Compound, Symmetry, System, Theory, Remark, Result
orthorhombic scandium sesquisulfide, Fddd, "(001)-oriented surface, 10.9-Å-thick slab", HSE06, -, ionization potential 6.19 eV
rhombohedral LaAg₂Zn, R3̄m, -, PBEsol, without LO-TO splitting, top optical phonon 161 cm⁻¹
orthorhombic W₇Ag, Cmmm, -, PET-MAD-S 1.6 (machine-learned potential), -, energy of formation 0.16 eV per atom
rhombohedral LaH₂I, R3̄m, -, LDA, -, calculated smallest direct gap 2.387 eV
Sc3Pt7Si4, P-1, "Nb substituting for Sc (16-fold site), 1 in 6", r2SCAN+rVV10+SOC, -, density of states within about 0.4 eV of the Fermi level 0.461 states/eV per atom
tetragonal NbPt₂, I4/mmm, "(110)-oriented surface, 7.2-Å-thick slab", HSE06, -, density of states within about 0.2 eV of the Fermi level 0.476 states/eV per atom
rhombohedral Y₃Sc₂Al₂N₇, R3̄m, "Zr atom occupying an Y lattice site (site 2 of 2), site fraction 1/9", HSE06, -, calculated widest gap near the Fermi level 0.834 eV; calculated gap between filled and empty levels 0.000 eV
monoclinic Pb₂CdSnSe₄, P2/m, "neutral Sn-on-Cd antisite defect, 32 atoms per supercell", revTPSS, -, calculated gap between filled and empty levels 0.027 eV
rock-salt magnesium selenide, Fm3̄m, -, r2SCAN, -, Poisson's ratio (Hill average) 0.215; longitudinal speed of sound in a polycrystal 5.538 km/s; transverse speed of sound in a polycrystal 3.336 km/s; elastic Debye temperature 401.4 K
monoclinic Ni₂Al₅, C2/c, "(001)-oriented surface, 9.9-Å-thick slab", r2SCAN, -, work function 4.48 eV
orthorhombic Y₃GaSi₃, Imm2, "neutral Ga-on-Si antisite defect (3-fold site), 35 atoms per supercell", r2SCAN, -, mean outward shift of the defect site's first shell of neighbours 0.012 Å; largest shift of a host atom 0.027 Å
monoclinic LaCuAg₃Si₂, Pm, -, PBEsol, -, density of states within about 0.4 eV of the Fermi level 0.335 states/eV per atom; energy of mixing from LaAg4Si2 and LaCu4Si2 in the Cmmm structure 28.66 meV/atom